Simulation summary

At the r2SCAN+rVV10 shifted to the HSE06 gap level, Tl2HgReCl8 (P-1) shows an energy at which direct absorption first reaches 1 per micrometre of 2.95 eV, a computed absorption onset energy minus bandgap of 0.17 eV, an energy at which direct absorption first reaches 10 per micrometre of 3.93 eV, a 589 nm absorption coefficient due to k-conserving transitions of 0.00 per μm and an ideal solar cell efficiency η (thickness L = 0.5 μm, direct absorption) of 3.7 %.

At the r2SCAN+rVV10 level, HgMnGa4Se8 (C2, no. 5) shows a c-axis electron effective mass of 0.15 m_e, a m_e*[100] of 0.18 m_e and an electron effective mass along the b axis of 0.22 m_e.

According to r2SCAN+rVV10, chlorine trifluoride (Pnma, no. 62) has a Cl 3p orbital occupancy per atom of 3.4, a DOS-weighted average of E − E_VBM over occupied Cl 3p states of -4.68 eV, a F 2p orbital occupancy per atom of 5.3 and a DOS-weighted average of E − E_VBM over occupied F 2p states of -3.45 eV.

At the r2SCAN level, NaEuB12 (Fm-3m, no. 225) shows an absorption cross section per unit volume of a small sphere in water from 400 to 700 nm of 6.0 μm²/μm³ and an absorption cross section per unit volume of a small sphere in water from 700 to 1350 nm of 16 μm²/μm³.

According to r2SCAN, La6Cu5Ga (Cmmm, no. 65) has a Re(ε) at 633 nm of -3.1 and an imaginary part of the dielectric function at 633 nm of 17.

At the r2SCAN+SOC level, Ta6MnIn (Pm-3, no. 200) shows a spin magnetization of 0.06 T.

At the r2SCAN shifted to the HSE06 gap level, TbTmCu2O2Se2 (P4mm, no. 99) shows a static index of refraction (electronic only) of 2.59, a clamped-ion dielectric permittivity ε(∞) of 6.71, a RI at 589 nm of 2.77, a double refraction at long wavelengths of 0.080, a Δn(589 nm) of 0.139 and an energy at which direct absorption first reaches 1 per micrometre of 2.40 eV.

At the r2SCAN level, Sr2GaIrO6 (P21/c) shows a shortest Ir–O distance of 1.92 angstrom, a shortest Ga–O distance of 1.95 angstrom and a shortest Sr–O distance of 2.50 angstrom.

At the r2SCAN level, chalcopyrite InGaP2 (I-42d) shows a K/G of 1.74, a longitudinal sound velocity v_L of 5.52 km s⁻¹, a shear wave velocity of 3.14 km s⁻¹, an average acoustic velocity of 3.49 km s⁻¹, a T_Debye of 367 K and a κ_L,min of 0.82 W/m·K.

According to HSE06, K2CoF4 (C2/m) has a largest unsigned sphere-projected magnetic moment among cobalt sites of 2.64 μ_B.

At the r2SCAN level, CmSiS3 (P21/c, no. 14) shows a conduction-band effective mass 24° off the bc-plane normal of 22 m_e, an electron effective mass along the b axis of 28 m_e and an electron effective mass along an axis tilted 3 degrees from [10−1] of 31 m_e.

According to r2SCAN+rVV10, tetrafluorophosphorane (P21/c, no. 14) has a formation energy from the elements of -2.3 eV per atom.

At the r2SCAN shifted to the HSE06 gap level, K2AuOH (P21/m) shows a refractive index for 589 nm light polarised at an angle of 23° to the a-axis of 2.04, a n at 589 nm along the indicatrix axis 42° from the crystallographic c axis of 2.05 and a b-axis refractive index at 589 nm of 2.33.

At the r2SCAN level, Sr2RhAgN (P4/mmm) shows a bulk modulus B_0 of 69 GPa.

At the r2SCAN+U level, Ba3Cr2WO9 (P63/mmc, no. 194) shows a formation energy from the elements of -2.8 eV per atom.

According to r2SCAN, Y5Co2Rh (I4/mcm) has a partial DOS of Y 4d states at E_F per eV and Y atom of 0.77, a partial DOS of Co 3d states at E_F per eV and Co atom of 0.65 and a partial DOS of Rh 4d states at E_F per eV and Rh atom of 0.18.

According to r2SCAN, KPdU2S4 (Cmcm, no. 63) has a volume per atom of 24 A^3/atom.

According to r2SCAN, Ag25Bi3O18 (P-3, no. 147) has an avg. Bader charge (Ag) of 0.51 e, an avg. Bader charge (Bi) of 2.16 e and an avg. Bader charge (O) of -1.06 e.

According to r2SCAN, Sr2Pd4Sn3 (Cmce) has a bulk resistivity times mean free path along the axis where the product is largest of 20.9 ×10⁻¹⁶ Ω m².

At the r2SCAN+U shifted to the HSE06 gap level, Na3Cr3VO8 (C2) shows a RI (λ = 589 nm, ⊥ ab plane) of 1.87, a refractive index for 589 nm light polarised at an angle of 3° to the a-axis of 2.11 and a b-axis refractive index at 589 nm of 2.11.

According to r2SCAN+U+rVV10, AgMnBrCl6 (C2) has a main component V_zz of the EFG tensor at Br of 127 ×10²¹ V/m², an asymmetry parameter η of the Br EFG tensor of 0.03, a Br NQCC (absolute value) of 947 MHz and a highest zero-field quadrupole resonance frequency of the Br nuclei of 474 MHz.

According to r2SCAN+rVV10, YbLu2Po4 (P2/m, no. 10) has a volume per atom of 35 A^3/atom.

According to r2SCAN, SrPtSnGe2 (I4mm, no. 107) has a modulus of rigidity of 27.6 GPa, a Young's modulus of 74.5 GPa, a Poisson's ratio ν of 0.35, a theoretical density of 8.05 g/cc, a bulk modulus of elasticity of 82.7 GPa and a universal anisotropy factor A_U of 0.04.

At the r2SCAN level, Zr2FeAl3 (P63/mmc, no. 194) shows a modulus of rigidity of 91.4 GPa, a Young's modulus of 219 GPa, a Poisson's ratio ν of 0.20, a theoretical density of 5.20 g/cc, a bulk modulus of elasticity of 121 GPa and a universal anisotropy factor A_U of 0.01.

According to r2SCAN, BaGa2Ge2 (Cmcm, no. 63) has a d_NN(Ga–Ga) of 2.53 angstrom, a d_NN(Ge–Ge) of 2.55 angstrom and a shortest Ba–Ge distance of 3.36 angstrom.

According to r2SCAN shifted to the HSE06 gap, CsH2PO4 (P21/m) has a b-axis refractive index at 589 nm of 1.53, a n at 589 nm along the indicatrix axis 42° from the crystallographic c axis of 1.55 and a refractive index for 589 nm light polarised at an angle of 24° to the a-axis of 1.56. As measured, it has a refractive index of 1.524 (at 589 nm, greatest principal value, optical microscopy).

At the r2SCAN level, MgRu4Sn3 (I4/mmm) shows a Ru 4d orbital occupancy per atom of 7.7, a mean energy of the filled ruthenium 4d states measured from the Fermi level of -1.93 eV, a Sn 5s orbital occupancy per atom of 1.2, a mean energy of the filled tin 5s states measured from the Fermi level of -8.50 eV, a Sn 5p orbital occupancy per atom of 2.6 and a mean energy of the filled tin 5p states measured from the Fermi level of -4.03 eV.

According to r2SCAN+SOC, KNa2PS4 (I-42m) has a VB spin splitting of 0.00 meV and a spin-splitting energy ΔE (CB) of 0.00 meV.

According to r2SCAN shifted to the HSE06 gap, BaBe8As6 (R-3) has a static index of refraction (electronic only) of 3.04, a clamped-ion dielectric permittivity ε(∞) of 9.26, a RI at 589 nm of 3.41, a double refraction at long wavelengths of 0.097, a Δn(589 nm) of 0.067 and an energy at which direct absorption first reaches 1 per micrometre of 1.54 eV.

According to r2SCAN, Rb3BaMg2F9 (P-3m1, no. 164) has a hole effective mass m_h* in the (001) plane of 9.1 m_e.

According to r2SCAN, ScTiCo (P4/nmm, no. 129) has a CIE 1976 lightness of 73, a CIE 1976 a* coordinate of 9, a b* of -8 and a C* (CIELAB color) of 12.

At the r2SCAN level, Sc2Co3Pd (P63/mmc, no. 194) shows a bare plasma frequency ω_pl of 3.03 eV, a root-mean-square Fermi velocity of 3.46 ×10⁵ m/s, a λ × ρ_0 of 21.6 ×10⁻¹⁶ Ω m², a minimum plasma energy ħω_p of 2.92 eV, a max. plasma freq. of 3.08 eV and a resistivity–mean free path product along the best axis of 20.2 ×10⁻¹⁶ Ω m².